Q: What does LC-ωPBE give for KCdFBrCl (Cm) (remark: doubtful: it includes the strain energy of another functional's geometry)?
A: The energy relative to the Pm order with 57% unlike pairs is -0.102 meV/atom.

Q: What does PBEsol give for BaSrCuAsO (Pm) (Pm chemical order, 64% hetero-pairs) (remark: doubtful: a label or description may not fit the structure that was computed)?
A: The energy relative to the Pm order with 57% unlike pairs is 5.503 meV/atom.